ScCu2Ga/O-terminated diamond(001) / r²SCAN with HSE06 band edges (remark: this method failed its lab check) / electron Schottky barrier 3.10 eV / hole Schottky barrier 2.20 eV
monolayer phosphorene supported on IrTe2 / r²SCAN+rVV10 with HSE06 band edges (remark: this method failed a lab check: a barrier's change between two contacts, against spectra) / electron Schottky barrier 1.069 eV / hole Schottky barrier 0.448 eV
monolayer WSSe (S side down) supported on Ti(0001) / r²SCAN+rVV10 with HSE06 band edges (remark: the sheet didn't stay whole; this method failed a lab check: a barrier's change between two contacts, against spectra) / electron Schottky barrier 0.744 eV / hole Schottky barrier 1.186 eV
Fm-3m LaSe(100) contact on R-3m RbLuSe2(0001) / r²SCAN+rVV10 with HSE06 band edges (remark: this method failed a lab check: a barrier's change between two metals on one substrate) / electron Schottky barrier 2.58 eV / hole Schottky barrier 0.08 eV
Zr3Cu4Si2/ZnO(0001) / r²SCAN with HSE06 band edges (remark: this method failed its lab check) / electron Schottky barrier -0.83 eV / hole Schottky barrier 3.33 eV
Lu3Si5/Si(001), with Mo segregation / r²SCAN with HSE06 band edges (remark: this method failed its lab check) / electron Schottky barrier 0.14 eV / hole Schottky barrier 0.98 eV
VPd2/α-Ga2O3(0001) / r²SCAN with HSE06 band edges (remark: this method failed its lab check) / electron Schottky barrier 0.62 eV / hole Schottky barrier 4.00 eV
Nb3Au2/c-BN(001) / r²SCAN with HSE06 band edges (remark: this method failed its lab check) / electron Schottky barrier 3.33 eV / hole Schottky barrier 2.45 eV
Pd(111) bonded to ZrO2(100) (polar orthorhombic hafnia structure) / r²SCAN+rVV10 with HSE06 band edges / electron Schottky barrier 1.98 eV
BaSi/AlAs(110) / r²SCAN with HSE06 band edges (remark: this method failed its lab check) / electron Schottky barrier 0.85 eV / hole Schottky barrier 1.14 eV
monolayer GeSe supported on Cu(110) / r²SCAN+rVV10 with HSE06 band edges (remark: the sheet didn't stay whole; this method failed a lab check: a barrier's change between two contacts, against spectra) / electron Schottky barrier 0.937 eV / hole Schottky barrier 0.933 eV
Au2Bi/4H-SiC(0001) / r²SCAN with HSE06 band edges (remark: this method failed its lab check) / electron Schottky barrier 1.44 eV / hole Schottky barrier 1.70 eV
Fm-3m NbC(100) on P21 HfZrO4(001) [ferroelectric hafnia (100)] / r²SCAN+rVV10 with HSE06 band edges (remark: this method failed a lab check: a barrier's change between two metals on one substrate) / electron Schottky barrier 1.64 eV / hole Schottky barrier 4.08 eV
Te in place of Ge or Si at the interface of NiSi0.5Ge0.5(010) on Si0.5Ge0.5(001), 1.62×10¹⁴ per cm² / hybrid DFT (HSE06) (remark: a nearly equal site gives another shift; a lone dopant may differ; an idealized interface; the same calculation in r2SCAN failed its lab check) / n-type SBH 0.35 eV / Φ_Bp 0.57 eV
monolayer HfSe2 supported on Sn(100) / r²SCAN+rVV10 with HSE06 band edges (remark: this method failed a lab check: a barrier's change between two contacts, against spectra) / electron Schottky barrier 0.231 eV / hole Schottky barrier 0.905 eV
La/α-Ga2O3(0001) / r²SCAN with HSE06 band edges (remark: this method failed its lab check) / electron Schottky barrier -0.15 eV / hole Schottky barrier 4.77 eV
TiGa3/In2AsP(001) / r²SCAN with HSE06 band edges (remark: this method failed its lab check) / electron Schottky barrier 0.13 eV / hole Schottky barrier 0.62 eV
monolayer InSe supported on Pt(111) / r²SCAN+rVV10 with HSE06 band edges (remark: this method failed a lab check: a barrier's change between two contacts, against spectra) / electron Schottky barrier 0.645 eV / hole Schottky barrier 1.767 eV
ScAu/Ge(111) / r²SCAN with HSE06 band edges (remark: this method failed its lab check) / electron Schottky barrier 0.19 eV / hole Schottky barrier 0.47 eV
I41/amd Sn(110) on Pnma SrCaSi(001) / r²SCAN+rVV10 with HSE06 band edges (remark: this method failed a lab check: a barrier's change between two metals on one substrate) / electron Schottky barrier 0.59 eV / hole Schottky barrier 0.25 eV
Fd-3m YNi2(110) contact on F-43m InP(110) / r²SCAN+rVV10 with HSE06 band edges (remark: this method failed a lab check: a barrier's change between two metals on one substrate) / electron Schottky barrier 0.47 eV / hole Schottky barrier 0.91 eV
P42/n Nb3Si(100) contact on I41/a CaWO4(001) / r²SCAN+rVV10 with HSE06 band edges (remark: this method failed a lab check: a barrier's change between two metals on one substrate) / electron Schottky barrier 1.13 eV / hole Schottky barrier 4.45 eV
monolayer WSSe (Se side down) supported on Ru(11-20) / r²SCAN+rVV10 with HSE06 band edges (remark: this method failed a lab check: a barrier's change between two contacts, against spectra) / electron Schottky barrier 1.046 eV / hole Schottky barrier 0.884 eV
HfSn/InAlP2(110) / r²SCAN with HSE06 band edges (remark: this method failed its lab check) / electron Schottky barrier 0.93 eV / hole Schottky barrier 1.30 eV